DFT results

According to rev-vdW-DF2, hydrogen adatom on oxygen-precovered ruthenium (10$\bar{1}$5) (11.8 × 10¹⁴ O atoms/cm²) (slab area 1.35 × 10⁻¹⁴ cm² per cell) (remark: this method missed its lab check on clean surfaces; the search may have missed a lower arrangement of the layer) has an E$_{f}$ [reference species: H$_{2}$(g)] of -0.13 eV and a change in adsorption energy relative to the clean surface (positive = weaker binding) of 0.52 eV.
At the RPBE//rev-vdW-DF2 level, atomic Ir adsorbed on Ir(111) precovered with 7.8 CO per nm² (slab area 1.03 × 10⁻¹⁴ cm² per cell) (remark: the same calculation in rev-vdW-DF2 missed its lab check on clean surfaces) shows a formation energy relative to the Ir bulk phase of 2.12 eV and a change in adsorption energy relative to the clean surface (positive = weaker binding) of 0.40 eV.
According to DD-PBE0, substitutional F at the O site in low-density amorphous InGaZnO$_{4}$ (ρ = 4.75 g/cm³) (at an O site with original In–O bond lengths of 2.11, 2.14 and 2.26 Å, E$_{F}$ at the CBM, referenced to ½F$_{2}$ and ½O$_{2}$) (remark: a learned potential made the glass; not checked against measurements; one site in one model) has a defect formation energy E^f[X^q] for q = +1 of -0.67 eV and a defect formation energy E^f[X^q] for q = -1 of -1.06 eV.
According to RPBE, Rh_ad on fcc Rh(210) (extended 180-site supercell, bulk-truncated surface) (remark: not checked against measurements; this ideal face wouldn't be stable in equilibrium) has a formation energy relative to the bulk of -0.04 eV.
At the rev-vdW-DF2 level, CH$_{2}$CCH/Cu(111) (remark: this method missed its lab check) shows an energy of formation from CH$_{4}$(g) and H$_{2}$(g) of 4.44 eV.
At the rev-vdW-DF2 level, BO/Mo(110) (remark: this method missed its lab check) shows a formation energy w.r.t. BH$_{3}$(g) + H$_{2}$O(g) + H$_{2}$(g) of -2.57 eV.
At the hybrid DFT (HSE06) level, interstitial F in non-crystalline In-Ga oxide of metal ratio In:Ga = 1:5 (site where it relaxes to a fluoride ion in the -1 charge state, F coordinated to Ga (1.96 Å) and In (2.22 Å), Fermi level at the CBM, relative to ½F$_{2}$) (remark: a learned potential made the glass; not checked against measurements; one site in one model) shows a defect formation energy E^f[X^q] for q = -1 of -3.09 eV.
According to r2SCAN+rVV10//rev-vdW-DF2, SiN(CH$_{3}$)$_{2}$ adsorbed on the Si-terminated (10$\bar{1}$1) surface of hexagonal MoSi$_{2}$ (remark: the same calculation in rev-vdW-DF2 missed its lab check) has an energy of formation from CH$_{4}$(g), NH$_{3}$(g), SiH$_{4}$(g) and H$_{2}$(g) of 0.34 eV.